Simulation summary

formula & case & method & remark & result \\
\hline
H-capped Ge(111) with H bonded 1:1 to the top-layer Ge atoms & N atom (in C6H18HfN3; bonded to 2 C and Hf; one of 3 alike) of the adsorbed product of the step Ge-H* + Hf(NMe2)4 → Ge-Hf(NMe2)3* + HNMe2, coverage 0.80 per nm² & HSE06 ΔSCF on r2SCAN+rVV10 geometries & not checked against measurements; the product may have lower forms & N 1s XPS chemical shift vs. N bonded to 2 C and one Hf in gaseous tetrakis(dimethylamido)hafnium 0.03 eV \\
gaseous tricarbonyl(nitrosyl)cobalt (Co(CO)3(NO)) & N atom (bonded to O and Co), isolated molecule & all-electron r2SCAN ΔSCF on r2SCAN+rVV10 geometries & - & shift in N 1s core ionisation energy relative to nitrogen attached to 3 H in NH$_3$ gas 2.96 eV \\